According to PBEsol ΔSCF on r2SCAN+rVV10 geometries, a C atom (in C6H10; bonded to 2 C, and to Si of the surface) of reacted 3-hexyne (inserted into a surface Si-N bond) on a-Si3N4 with 4.3 NH2/nm² and 4.3 NH/nm² (coverage 0.86 per nm²) (remark: its lab check passed, but had no case like this; one small patch, and a learned potential made the glass; the surface is metastable, as it has a lower form; other products may be lower) has a C 1s BE (vs. E_vac of the adsorbate-free surface, one-point calibration to experiment) of 287.15 eV.
At the ωB97M-V/SMD//B3LYP-D4 with no outer waters level, [Mg(C2H4NO2)(H2O)4]⁺ dissolved in water (octahedral, singlet, ligand bound by 1 amine N and 1 carboxyl O; ligand, in any protonation state: glycinate) shows a WBI(Mg–O_carboxyl) of 0.11, a Wiberg bond index between Mg and the amine N of the ligand of 0.10 and a magnesium–water Wiberg bond order (WBO) of 0.09.
According to HSE, a germanium vacancy in rutile GeO2 (charge 0, spin 1, about Cs symmetry, nucleus: O with 3 Ge at 1.83 to 1.90 Å, 4.49 Å from the atom with the most spin, mean of 2 alike) (remark: a lower, rearranged state exists; the state is in doubt; the ground state is unsure) has a ¹⁷O A-tensor eigenvalue of smallest magnitude of -1.65 MHz, a ¹⁷O principal hyperfine coupling constant (middle by magnitude) of -1.69 MHz, an oxygen-17 hyperfine interaction tensor eigenvalue farthest from zero of -3.95 MHz and a core-polarisation term of the isotropic ¹⁷O HFCC of 0.51 MHz.
According to HSE06+rVV10 on r2SCAN+rVV10 geometries, one iron atom on an unsupported 1T-SnS2 monolayer with two sulfur vacancies, one on each side, at the closest possible distance (where it lands, in a periodic sheet of 46 atoms) has a HOMO level, with the atom-side vacuum level as zero of -6.29 eV and an absolute LUMO level on the vacuum scale, atom side of -5.06 eV.
According to HSE, a Si dangling bond (backed by two Si and one O) near the interface of SiO2 on Si(001) (model 3) (0.8 Å into the Si from interface 2) (remark: one site in one model) has a total spin moment in charge state 0 of 1 Bohr magnetons, a shortest bond length of the Si atom, to O, charge state 0 of 1.635 Å, an intrinsic atomic orbital (IAO) partial charge of Si in charge state 0 of 0.55 e and a largest atomic Hirshfeld spin population, on Si, charge state 0 of 0.53 Bohr magnetons.
According to RPBE-D3//r2SCAN+rVV10, Cl2 adsorbed on the clean Cu2O(111) surface (coverage 0.81 per nm², reacted: split into 2 × Cl (on Cu), 1 Cl-Cl bond opened) (remark: not checked against measurements; the gap nearly closes, so it's sensitive to the cell and method; distant slab atoms move, so it may depend on the cell's size; the surface is metastable, as it has a lower form) has an adsorption energy of the reacted state relative to the gas-phase molecule (negative if exothermic) of -3.77 eV.
At the PBEsol on r2SCAN+rVV10 geometries level, a Pca2_1 Hf0.5Zr0.5O2 (101) slab in vacuum (8 cation layers) (polar axis c, Hf and Zr in alternate planes, 1×2 cell, with 3 × (OH⁻ added on the positive face and H⁺ added on the negative face) per 74 Å² cell) (remark: not checked against measurements; includes the effect of the field from its faces' net charge) shows a surface excess energy per unit area relative to the parent crystal and gaseous H2O at 0 K, averaged over both sides of 1.084 J m⁻², a relative energy (references: bulk monoclinic P21/c and free H2O, 0 K) of 366.4 meV per cation and a total-energy change per pair of compensating surface charges, relative to the bare film, with H2O consumed (negative if favored) of -2.291 eV.
According to LAK + Boltzmann transport with a constant relaxation time, Au2Ca2Pb (space group P4/mbm, no. 127) (r2SCAN structure) (remark: the same calculation in r2SCAN missed its lab check on Hall coefficients for a constant mean free path; the mean Hall coefficient's sign depends on the scattering that is assumed) has an ordinary Hall effect (OHE) coefficient in a weak a-axis magnetic field at 295 K (negative for electrons) of -0.048 ×10⁻¹⁰ m³/C, an ordinary weak-field Hall coefficient at 295 K with the field along the c axis (negative for electron-like carriers) of 4.43 ×10⁻¹⁰ m³/C and a direction-averaged initial slope dρ_H/dB of the ordinary Hall resistivity at 295 K (negative if electron-like) of 1.45 ×10⁻¹⁰ m³/C.